Computed values

With DFT (PBEsol), we obtain for a neutral As interstitial in Ga2PAs [P3m1] (36-atom cell) (remark: doubtful) a net spin moment of the cell of 0.499 μB and a largest spin moment on one atom of 0.087 μB.
With PBE+D3(BJ), we obtain for a Cl-on-Te substitution (ClTe) (site 4 of 4) in ordered In0.25Ga0.75Te [P3m1] (25% Cl-doped, under +2% (0001) epitaxial strain) (remark: doubtful) a net spin moment of the cell of 0.248 μB and a largest spin moment on one atom of 0.050 μB.
With DFT (PBEsol), we obtain for Re substituting for Ta (7-fold site) in Ta3NbO10 [Pmm2] (1 in 6) (remark: doubtful: the moment doesn't fit the electron count, so bands are partly filled on this k-mesh) a net spin moment of the cell of 1.333 μB and a largest spin moment on one atom of 0.815 μB.
With PBE+D3(BJ), we obtain for a Bi-on-Sn substitution (BiSn) (site 2 of 2) in TiSn2S3Se3 [P3m1] (1 of 8 replaced) (remark: doubtful) a net spin moment of the cell of 0.485 μB and a largest spin moment on one atom of 0.042 μB.
Calculations on a neutral Al monovacancy (VAl) (site 1 of 2) in Al4In7GaN12 [P3m1] (supercell of 24 atoms) with DFT-LDA yield a net spin moment of the cell of 2.969 μB and a largest spin moment on one atom of 0.752 μB.
Calculations on a Te-on-Br substitution (TeBr) in ordered LiBr0.75Cl0.25 [Pm-3m] (1 of 12 replaced) with PBE+D3(BJ) yield a net spin moment of the cell of 1 μB and a largest spin moment on one atom of 0.380 μB.
Calculations on a neutral Mo interstitial in Mo3Fe3N [Fd-3m] (28-atom cell) with HSE06 hybrid DFT (remark: not the ground state) yield a net spin moment of the cell of 29.49 μB and a largest spin moment on one atom of 2.848 μB.
With DFT (PBE), we obtain for a neutral Si monovacancy (VSi) in LiCrSi2O6 [C2/c] (supercell of 40 atoms) a net spin moment of the cell of 8 μB and a largest spin moment on one atom of 2.161 μB.
Calculations on a neutral N vacancy (next to 2 Al and 2 B) in AlBN2 [Pmc21] (64-atom cell) with r2SCAN+D3(BJ) yield a net spin moment of the cell of 1 μB and a largest spin moment on one atom of 0.072 μB.
Calculations on In substituting for Ge (site 2 of 3) in SnGe3Si2N8 [Pm] (1 in 6) with DFT (PBEsol) yield a net spin moment of the cell of 0.999 μB and a largest spin moment on one atom of 0.161 μB.
With PBE+D3(BJ), we obtain for a neutral S-on-W antisite in 2H-WSSe [P63mc] (24-atom cell) (remark: doubtful: the moment doesn't fit the electron count, so bands are partly filled on this k-mesh) a net spin moment of the cell of 0.546 μB and a largest spin moment on one atom of 0.078 μB.
With DFT (PBE), we obtain for a Cd-on-Ga substitution (CdGa) in ScInGa2O6 [P-3m1] (1 of 6 replaced) a net spin moment of the cell of 1 μB and a largest spin moment on one atom of 0.219 μB.